DFT results

cubic SrNbO3 / DFT-PBEsol (remark: doubtful) / electronic density of states near the Fermi level (within about 0.2 eV) 0.236 states/eV per atom
zinc selenide (R3m) / DFT (LDA) / directional harmonic mean hole mass ⟨1/mh*⟩⁻¹ 0.236 m_0 [expt.: ZnSe (zincblende, F-43m): hole mass = 0.6 m_e (300 K)]
platinum diantimonide (Pa-3), with the lattice vectors of AuSb2 / PET-MAD-S 1.6 (machine-learned potential) / lowest ω_opt(Γ) (< 0 if imaginary) 68.81 cm^-1
HfV4C3 (hafnium vanadium carbide) (P6_3/mmc), pressurized to 7.5 GPa / DFT-PBEsol / volume per atom 11 Å³/atom
aluminum tantalate (P-4m2) / GW (G0W0 from PBE) / calculated Eg 4.6 eV
zinc-blende InP (F-43m), -2.25% uniaxial strain along [110] / PET-OMat-S (machine-learned potential) / strain energy 3.583 meV atom⁻¹ / uniaxial stress (+ tensile, − compressive) -1.944 GPa
GeSiC2 (P-4m2), -0.75% biaxial strain in the (001) plane / DFT-PBE / low-frequency dielectric constant 11
Rh-Ir-Al compound RhIrAl2 (P4/mmm) / DFT-PBE (remark: without LO-TO splitting) / top zone-centre optical mode 329 cm^-1
Li-Au-Ga compound Li2AuGa (F-43m) / DFT-PBEsol / electronic density of states near the Fermi level (within about 0.2 eV) 0.295 states/eV per atom / average band velocity magnitude at EF 10.42 10⁵ m/s / orientationally averaged unscreened plasma frequency 7.704 eV / ρ × λ (directional average) 8.935 10⁻¹⁶ Ω m²
Fe-Mn-Ni compound Fe2MnNi (P2/m) / SCAN / net magnetization 2.2 μB per atom
ZrSiC2 (P6_3mc) / PET-OMat-S (machine-learned potential) / arithmetic mean of the Voigt and Reuss shear moduli 52.97 GPa / E_Hill 142.4 GPa / elastic modulus C11 249.1 GPa / elastic modulus C12 97.72 GPa / elastic modulus C13 90.37 GPa / elastic modulus C33 325.9 GPa
MoNbN (molybdenum niobium nitride) (P3m1), with the lattice vectors of TaNbN / DFT-PBEsol / electronic density of states near the Fermi level (within about 0.2 eV) 0.671 states/eV per atom / average band velocity magnitude at EF 5.207 10⁵ m/s
1T-hafnium disulfide (P-3m1) / PBE+D3(BJ) / calculated Eg 0.8 eV [expt.: band gap = 1.96 eV (n-type)]
Na2BiSbO6 (R3) / HSE06@PBE / calculated minimum direct band gap 2.995 eV
barium metaplumbate (Imma), C2/m starting geometry / DFT-PBEsol / ΔHf -1.8 eV per atom
HfNb3O8 (Immm), +2.4% biaxial strain in the (010) plane / DFT-r2SCAN / a 6.201 Å / cell length b 6.732 Å / lattice parameter c 7.133 Å / theoretical density 6.527 g cm⁻³ / mean nearest-neighbour distance 2.043 Å / minimum distance from O to its nearest neighbors 2.004 Å
Zn4Te3S (Cc), P1 order with 42% unlike pairs / DFT-HSE06 (remark: doubtful: it includes the strain energy of another functional's geometry) / energy per atom referenced to the Cm atomic arrangement -3.477 meV atom⁻¹
cubic perovskite strontium zirconate / DFT-PBE / calculated Eg 3.3 eV
ordered Sc0.5In0.5N (R-3m), +1% biaxial strain parallel to (0001) / DFT-PBEsol / strain energy 3.173 meV atom⁻¹ / half-trace of the in-plane stress tensor (compression negative) 4.169 GPa
Sr2HfSnN4 (strontium hafnium tin nitride) (C2/m) / revPBE / volume per atom 15 Å³/atom
TaSbO5 (P1), P1 order with 67% unlike pairs / DFT-PBEsol / me* 0.50 m_0
Nb2PtPdSi2 (niobium platinum palladium silicide) (Pmn2_1), +2% biaxial strain parallel to (001) / DFT-PBEsol / d_max from Nb to its first coordination shell 3.491 Å / lattice strain perpendicular to the (001) planes -1.610 %
Mn-Fe-Pd-Ni compound MnFePd3Ni3 (Pmmm), uniaxial strain ∥ [010]: +0.8% / DFT-r2SCAN / a 3.673 Å / cell length b 3.767 Å / lattice parameter c 7.470 Å / theoretical density 9.737 g cm⁻³ / mean nearest-neighbour distance 2.556 Å / minimum distance from Mn to its nearest neighbors 2.631 Å
rocksalt sodium bromide (Fm-3m), -3.6% biaxial strain parallel to (001), zero out-of-plane strain / LAK / directional harmonic mean hole mass ⟨1/mh*⟩⁻¹ 0.950 m_0 / strain energy 21.83 meV atom⁻¹ / half-trace of the in-plane stress tensor (compression negative) -3.996 GPa